Computed values

r²SCAN run on monoclinic MnPtZn4 in P21/m finished: largest spin moment within a sphere = 3.86 μB
r²SCAN run on rhombohedral CrIn3S6 in R3 finished: largest spin moment within a sphere = 2.75 μB
r²SCAN run on FePd4Ag2 in R-3m finished: largest spin moment within a sphere = 3.32 μB
r²SCAN run on monoclinic RaCmF5 in C2/c finished: largest spin moment within a sphere = 6.45 μB
r²SCAN+U run on Sr4ScMoO8 in P2/m finished: largest spin moment within a sphere = 0.52 μB
r²SCAN run on Ce3Ni2Si8 in Cmmm finished: largest spin moment within a sphere = 0.86 μB
r²SCAN run on tetragonal MgMn4Rh5 in P4/mmm finished: largest spin moment within a sphere = 3.74 μB
r²SCAN run on monoclinic CoY8Zn2 in C2/m finished: largest spin moment within a sphere = 1.59 μB
r²SCAN run on orthorhombic Pt2Ti3V3 in Pmm2 finished: largest spin moment within a sphere = 0.92 μB
r²SCAN run on tetragonal CoIr9Nb2 in P4/mmm finished: largest spin moment within a sphere = 2.24 μB
r²SCAN run on orthorhombic GeTi2 in Pnma finished: largest spin moment within a sphere = 0.67 μB, best other order less best altermagnet = -8.0 meV per magnetic atom
r²SCAN+U run on monoclinic CrCu3F8 in C2 finished: largest spin moment within a sphere = 2.38 μB